Formula & Symmetry & System & Theory & Result & expt. \\
\hline
antifluorite diberyllium boride & Fm-3m, No. 225 & - & GGA-PBEsol & density 2.029 g/cm³; mean distance to the nearest neighbour 1.972 Å; lattice constant a 4.554 Å; mean distance from the B site to its 8 nearest neighbours 1.972 Å & density 1.89 g/cm³ (theoretical density), a = 4.663 Å (anti-fluorite, 298 K) \\
MgZnSSe & Pmm2, No. 25 & +1.6% isotropic strain within the (010) plane & GGA-PBEsol & bulk modulus 57 GPa & - \\
ilmenite-type lithium niobate & R-3, No. 148 & - & PET-OMAD-S (machine-learned potential) & elastic constant C44 20.99 GPa; Poisson's ratio (Hill average) 0.309; longitudinal speed of sound in a polycrystal 5.474 km/s; transverse speed of sound in a polycrystal 2.876 km/s; elastic Debye temperature 430.3 K & LiNbO3 (R3c): longitudinal speed of sound 7.36 km/s (thickness mode of piezoelectric plate), transverse speed of sound 3.57 km/s; LiNbO3 (hexagonal, R3c): Debye temperature 560 K (single crystal); LiNbO3 (trigonal, R3c): Poisson's ratio 0.258 (single crystal, 293 K, Hill average of single-crystal constants, adiabatic, resonance) \\
BeZnS2 & P-4m2, No. 115 & -3.6% [100] uniaxial strain, lateral dimensions fixed & DFT-LDA & hole mass (harmonic mean over directions) 0.423 m_e; energy relative to the unstrained cell 11.90 meV/atom; uniaxial stress, positive in tension -6.552 GPa & - \\